DFT results

r²SCAN gives BaSrPt4GeSb3 in I212121 a mean bond length at the Sr site for 18-fold coordination of 3.578 Å.
r²SCAN predicts that Ba3SrPt8Ge2Sb6 in Fmm2 has a mean bond length at the Sr site for 18-fold coordination of 3.575 Å.